formula & system & theory & remark & harmonic frequency ω [cm-1] & ν̃_harm with H replaced by ²H [cm-1] \\
\hline
OH-terminated amorphous SiO$_2$ (4.1 OH nm⁻²) & band of the O-H stretch of weakly hydrogen-bonded OH bonded to Hf and Si (one mode per cell) at the reacting site after the step (O)2HfCl2* + H2O → (O)2HfCl(OH)* + HCl (earlier: HfCl4 binds at O-H and loses Cl as HCl, then the grafted group loses Cl as HCl to another O-H), 1.5 nm² surface cell & r2SCAN+rVV10 & such values missed their lab check in r2SCAN+rVV10; one small patch, and a learned potential made the glass; the product may have lower forms & 3643 & 2652 \\
Si(100)-(2×1), with one NH2 and one H on each dimer, and every NH2 on the same side of the row & band of the Hf-Cl stretch of Cl bonded to Hf (the lower in wavenumber of 2 such; one mode per cell) at the reacting site after the step N-H* + HfCl4 → N-HfCl3* + HCl, 1.2 nm² cell & r2SCAN+rVV10 & the product may have lower forms; less sure, as it couples to atoms that were held & 307 & 300 \\